When the (0001) surface of LaMnSbO6 (space group P312) (ending in half a plane of La over 3 O, from the bulk band edges) is calculated with HSE06 hybrid DFT, the ionization energy is 5.55 eV.

We ran r2SCAN meta-GGA on BaCu2S2 (101) (space group I4/mmm) (top layer S, then Cu, from the bulk band edges) and found that its ionization energy is 4.60 eV.

We ran HSE06 hybrid DFT on BaNb2O6 (100) (space group Pmma) (top layer a half-occupied layer of BaO, then O, from the bulk band edges) and found that its ionization energy is 6.47 eV.

When ordered Mg0.5Cd0.5Se (11-20) (space group R3m) (top layer MgCdSe2, then MgCdSe2, from the bulk band edges) is calculated with HSE06 hybrid DFT, the ionization energy is 6.42 eV.

We ran HSE06 hybrid DFT on LiCa3OsO6 (11-20) (space group R-3c) (top layer Ca2O2, then Ca, from the bulk band edges) and found that its ionization energy is 3.97 eV.

We ran HSE06 hybrid DFT on Cu3VTeS3 (11-20) (space group R3m) (top layer Cu, then S, from the bulk band edges) and found that its ionization energy is 4.95 eV.

We ran r2SCAN+U on Na14Mn2O9 (2-1-11) (space group P-3) (top layer Na, then Na and Na3Mn, from the bulk band edges) and found that its ionization energy is 2.29 eV.

We ran r2SCAN meta-GGA on Rb2GeB4O9 (100) (space group P21) (top layer O, then O, from the bulk band edges) and found that its ionization energy is 5.93 eV.